{"compound": "Sn", "space_group": "Cmcm", "method": "HSE06", "remark": "doubtful", "computed bandgap [eV]": 0.42, "experimental value": "Sn (α, Fd-3m): band gap = 0.0 eV (300 K)"}
{"compound": "CoSb2Sm", "space_group": "P4/nmm, no. 129", "method": "HSE12s", "computed bandgap [eV]": 0.00}
{"compound": "H6MgSr2", "space_group": "P-3m1, no. 164", "method": "WC", "computed bandgap [eV]": 2.52}
{"compound": "CdHg2Zn2Se5", "space_group": "I-4m2", "system": "(100) surface, 4.2 Å film", "method": "HSE06", "computed bandgap [eV]": 2.31}
{"compound": "Rh2RuZr3", "space_group": "P-3m1, no. 164", "system": "(10-10)-oriented surface, d_slab = 15.9 Å", "method": "HSE06", "computed bandgap [eV]": 0.00}
{"compound": "BeP2Rb4", "space_group": "R-3m, no. 166", "system": "(11-20)-oriented surface, d_slab = 14.4 Å", "method": "HSE06", "computed bandgap [eV]": 0.94}
{"compound": "CuPd2V", "space_group": "P4/mmm, no. 123", "method": "HSE06", "computed bandgap [eV]": 0.00}
{"compound": "BeZnSn2As4", "space_group": "I-4", "system": "(100) surface, 14.3 Å film", "method": "HISS+SOC", "computed bandgap [eV]": 1.65}
{"compound": "Hf2VSe3Te3", "space_group": "Cm", "method": "HSE06+D3(BJ)", "computed bandgap [eV]": 0.00}
{"compound": "ZnInAsTe", "space_group": "R3m", "system": "(11-20) surface, 10.7 Å film", "method": "HSEsol+SOC", "computed bandgap [eV]": 1.35}
{"compound": "TaNbW6", "space_group": "Imm2", "method": "OFR2", "computed bandgap [eV]": 0.00}
{"compound": "Si4Y3Zn2", "space_group": "C2/m, no. 12", "system": "(001)-oriented surface, d_slab = 15.7 Å", "method": "r2SCAN+D3(BJ)", "computed bandgap [eV]": 0.00}
{"compound": "Zr2NiAsP", "space_group": "P63/mmc", "system": "(11-20) surface, 7.6 Å film", "method": "r2SCAN", "computed bandgap [eV]": 0.00}
{"compound": "In4ScY3", "system": "(110)-oriented slab, roughly 10 angstroms thick", "method": "HSE06", "computed bandgap [eV]": 0.00}
{"compound": "HfPdS6Zr", "space_group": "P1, no. 1", "method": "HSE06", "computed bandgap [eV]": 1.34}
{"compound": "NiRuY2", "space_group": "P4/mmm, no. 123", "system": "(110)-oriented surface, d_slab = 9.5 Å", "method": "HSE06", "computed bandgap [eV]": 0.00}